Computed values

crystal & case & theory & remark & result \\
\hline
bare Cu(111) & ordered monolayer of the phosphonic acid C8H19O3P (R-PO(OH)2 → RPO3* + H2, R = octyl), 3.64 molecules per nm², 1 per cell & BEEF-vdW on rev-vdW-DF2 geometries & this kind of calculation missed its lab check; such changes were mostly too negative & change in work function on coating -0.55 eV \\
bare TiN(100) & ordered monolayer of the thiol C2H6S (R-SH → RS* + ½ H2, R = ethyl), 4.48 molecules per nm², 2 per cell & r2SCAN+rVV10 on rev-vdW-DF2 geometries & this kind of calculation missed its lab check; such changes were mostly too negative & change in work function on coating 1.11 eV \\
clean (101) facet of anatase-phase TiO₂ & ordered monolayer of the sulfonic acid C4H10O3S (R-SO3H → RSO3* + H*, R = butyl, H* on a surface anion), molecular coverage 3.45 nm⁻², 2 per periodic cell & rev-vdW-DF2 & this kind of calculation missed its lab check; such changes were mostly too negative & change in work function on coating (the step in the vacuum level, with no band bending) -1.00 eV \\
bare W(110) & ordered monolayer of the amine C6H7N (R-NH2 → RNH2*, R = phenyl), 4.72 molecules per nm², 2 per cell & r2SCAN+rVV10 on rev-vdW-DF2 geometries & this kind of calculation missed its lab check; such changes were mostly too negative & change in work function on coating -2.64 eV \\
bare (-111)-oriented monoclinic HfO₂ surface & ordered monolayer of the sulfonic acid C6H6O3S (R-SO3H → RSO3* + H*, R = phenyl, H* on a surface anion), molecular coverage 4.58 nm⁻², 2 per periodic cell & r2SCAN+rVV10 on rev-vdW-DF2 geometries & this kind of calculation missed its lab check; such changes were mostly too negative & change in work function on coating (the step in the vacuum level, with no band bending) -1.59 eV \\
clean Mo(110) single-crystal surface & ordered monolayer of the phosphonic acid C12H11O3P (R-PO(OH)2 → RPO3H* + ½ H2, R = biphenyl-4-yl), molecular coverage 3.58 nm⁻², 1 per periodic cell & optB88-vdW on rev-vdW-DF2 geometries & this kind of calculation missed its lab check; such changes were mostly too negative; noisy by about 0.05 eV & change in work function on coating -1.84 eV \\
bare α-Al₂O₃(0001) slab & ordered monolayer of the alcohol C12H26O (R-OH → RO* + H*, R = dodecyl, H* on a surface anion), molecular coverage 5.11 nm⁻², 1 per periodic cell & BEEF-vdW on rev-vdW-DF2 geometries & this kind of calculation missed its lab check; such changes were mostly too negative & change in work function on coating (the step in the vacuum level, with no band bending) 1.42 eV \\